r²SCAN+SOC run on Hf₂RhAu₃(110) slab (space group P4mm), thickness t = 7.4 Å (remark: doubtful: it includes the strain energy of another functional's geometry) finished: E_surf = 1.50 J/m^2